Simulation summary

compound & space group & theory & remark & transport spin polarization for the optimal current direction [%] & maximal altermagnetic spin-splitting energy [eV] & average AM spin splitting [eV] \\
\hline
CaCu₂ZnO₄ & P4₂/mmc & r2SCAN & not an altermagnet & 0.00 & 0.00 & 0.000 \\